Computed values

r2SCAN+rVV10 predicts that a vacuum-separated Hf0.5Zr0.5O2 (110) slab containing 4 cation planes and constructed from the nonpolar orthorhombic structure (space group Pbcn) (indexed using lattice parameters 5.0, 5.7 and 5.2 Å, alternating planes of hafnium and zirconium, uptake of 3 H2O per 39 Å² cell on each face) (remark: not checked against measurements; it may have no barrier to the lower form; some molecules are loosely bound and turn easily; sensitive to the arrangement of H; only metastable; the k-mesh can miss a band edge) has an ionization energy of the surface with the higher vacuum level of 7.33 eV, an ionization energy (IE) on the side with the lower vacuum energy of 6.77 eV, an electron affinity of the surface with the higher vacuum level of 2.18 eV, an EEA on the low-vacuum-level side of the slab of 1.62 eV and a theoretical band-gap energy (counting any surface states) of 5.15 eV.